Simulation summary

Crystal & Case & Functional & Remark & Result \\
\hline
InGaZnO4 (amorphous, low density, 5.24 g/cm³) & In atom (with a share of the trapped electrons; neighbours O at 2.13, 2.22 and 2.32 Å; nearest metal Zn at 2.65 Å; 1.7 Å from the defect) at an O vacancy (charge 0; the missing O was bonded to 1 In and 2 Zn; nearest metals In at 1.7 Å, Zn at 1.7 Å, Zn at 2.9 Å, Ga at 3.1 Å and Ga at 3.3 Å) & r²SCAN ΔSCF & not checked against measurements; a learned potential made the glass & In 3d BE shift vs. mean In BE of the defect-free film -0.19 eV \\
Nb-doped SnO2 (P42/mnm, 6.25% of Sn sites substituted, 1.7×10²¹ cm⁻³) & neutral dopants in a periodic supercell, undoped r2SCAN lattice parameters, without SOC & LAK on r²SCAN geometries & not checked against measurements; one dopant per cell can't show mixed charge states; dopant states pin the Fermi level, so the carrier count is an estimate & number of free electrons donated by each dopant atom 0.07 \\
adsorbed CH3C(C)C(C)CH3 on Ru(10-11) & - & rev-vdW-DF2 & - & adsorbate net charge from Bader charge analysis -1.04 e; ΔΦ_ads at an area of 0.93 nm² per adsorbate -0.89 eV; maximum harmonic vibrational wavenumber of the adsorbate 3029 cm⁻¹ \\
α-quartz silicon dioxide & B–As complex (B_Si–As_Si), ground-state configuration in each charge state & HSE06 & not checked against measurements & donor level (+1/0) above E_v 0.72 eV; shift per unit pressure of the (+1/0) defect level measured from the valence band edge, E_T − E_V 64 meV/GPa; shift per unit pressure of the (+1/0) trap depth measured from the conduction band edge, E_C − E_T 41 meV/GPa \\
diamond cubic elemental silicon & B at an interstitial site (B_i), at the global minimum of its migration energy profile & HSE06 & a rival form or path lies close; the same calculation in r2SCAN missed its lab check & relaxation volume for q = +1, E_F at the VBM -3.2 Å^3; relaxation volume for q = +1, E_F at the CBM -6.1 Å^3 \\
m-hafnium dioxide & substitutional S impurity at the O site (S_O), charge +3, spin 1/2, on the O site with 3 Hf at a mean 2.08 Å, about C1 symmetry, nucleus: S with 2 O at 1.70 to 1.98 Å and 3 Hf at 2.49 to 2.84 Å, part of the defect and with the most spin & r²SCAN on HSE06 geometries & this charge is never the stable one; the isotropic part lacks core polarization & A_iso(³³S) 237 MHz; anisotropic ³³S hyperfine parameter b (A∥ = a + 2b) 49.4 MHz \\
amorphous indium gallium zinc oxide with an atomic ratio of In:Ga:Zn = 3:2:1 & In atom (with a share of the trapped electrons; neighbours O at 2.09, 2.12, 2.15 and 2.50 Å; nearest metal In at 2.92 Å; 3.59 Å from the defect) at interstitial H (charge -1; as a hydroxyl; nearest metals Ga at 2.4 Å, In at 2.8 Å, In at 2.9 Å, In at 3.1 Å and Ga at 3.1 Å) & r²SCAN & a learned potential made the glass; metals trap two of the electrons, and in HSE06 such forms are almost never as stable as charge +1; includes a lasting rearrangement of the glass & n_s(defect) − n_s(no defect) within the same atom's sphere 0.09 \\
amorphous oxide of Ga and Zn in the atomic ratio 1:2 & O atom (bonded to 1 Ga and 3 Zn; 3.18 Å from the defect) at an O vacancy holding one H (charge -1; as H on metal; the missing O was bonded to 4 Zn; nearest metals Zn at 1.6 Å, Zn at 1.8 Å, Zn at 1.9 Å, Zn at 2.1 Å and Zn at 2.9 Å) & r²SCAN & not checked against measurements; a learned potential made the glass; it may ionize in a larger cell; metals trap two of the electrons, and in HSE06 such forms are almost never as stable as charge +1; without the cell's charged background, about 0.2 eV higher per unit of positive charge; with the core hole its sign may differ & initial-state contribution to the O 1s binding energy shift from the average over O atoms in the defect-free film -0.42 eV; initial-state chemical shift of the O 1s XPS binding energy from the same atom's defect-free value -0.15 eV \\
the reaction H2* → 2 H* on Al-terminated RuAl(100) & - & harmonic transition-state theory on RPBE//rev-vdW-DF2 & - & log10 of the rate constant of the forward reaction in s⁻¹ at 200 °C 0.2; log10 of the rate constant of the forward reaction in s⁻¹ at 300 °C 1.8; log10 of the rate constant of the forward reaction in s⁻¹ at 400 °C 2.9; log10 of the reverse rate coefficient in s⁻¹ per surface site at 300 °C, for unit coverages of the reacting species 1.8; log10 of the reaction probability per gas-surface collision at 300 °C -10.3 \\
one Hf atom on suspended single-layer 1T-PtSe2 with a closest-spaced pair of V_Se, one per face & - & HSE06+rVV10 on r²SCAN+rVV10 geometries & the same calculation in r2SCAN+rVV10 missed its lab check & transition-state energy relative to the isolated atom, for passage through the sheet -7.38 eV \\